## PrP3O9·3H2O (P-6)
r²SCAN results
electron effective mass: 0.54 m_0

## Ca3AgHf3F20 (P6_3/m)
r²SCAN results
electron effective mass: 1.10 m_0

## tin selenide (I4/m)
r2SCAN+rVV10 results
electron effective mass: 0.48 m_0

## ordered CuI0.5Cl0.5 (I-42d)
r²SCAN results
electron effective mass: 0.23 m_0

## Ba2CaB6O12 (R-3)
r²SCAN results
electron effective mass: 0.57 m_0

## K3Na3FeCl8 (C2/m)
r2SCAN+U+rVV10 results
electron effective mass: 27.00 m_0

## FeAlTeO6 (P-31c)
r2SCAN+U results
electron effective mass: 6.20 m_0

## MnAlF5 (Cmcm)
r2SCAN+U results
electron effective mass: 0.65 m_0

## NaSr2LaS4 (P2/m)
r2SCAN+rVV10 results
electron effective mass: 0.53 m_0

## TlTa(PO4)2 (P-3m1)
r²SCAN results
electron effective mass: 1.10 m_0

## CaMn2F6 (P42/mnm)
r2SCAN+U results
electron effective mass: 0.57 m_0

## chalcostibite copper antimony disulfide (Pnma)
r2SCAN+rVV10 results
electron effective mass: 0.60 m_0

## Au3InTiTe4 (P-43m)
r2SCAN+rVV10 results
electron effective mass: 1.70 m_0

## Th(AsO4)Br (C2/m)
r²SCAN results
electron effective mass: 2.40 m_0

## KAgSn2Br6 (P1)
r2SCAN+rVV10 results
electron effective mass: 0.77 m_0

## CaFe2Cl6 (C2/m)
r2SCAN+U+rVV10 results
electron effective mass: 3.80 m_0

## RbK2CoO4 (I-42m)
r2SCAN+U results
electron effective mass: 27.00 m_0

## C18H30O24Zn3 (C2)
r2SCAN+rVV10 results
electron effective mass: 25.00 m_0

## Ce2CuScS5 (Cmc21)
r²SCAN results
electron effective mass: 1.30 m_0

## LiCuO (I4/mmm)
r²SCAN results
electron effective mass: 0.63 m_0

## ilmenite-type TiSnO3
r2SCAN+rVV10 results
electron effective mass: 1.90 m_0

## AuGeAs (C2)
r²SCAN results
electron effective mass: 0.15 m_0

## Sr6MnN5 (P6_3/mcm)
r²SCAN results
electron effective mass: 4.40 m_0

## Zr2ON2 (Pnma)
r²SCAN results
electron effective mass: 0.74 m_0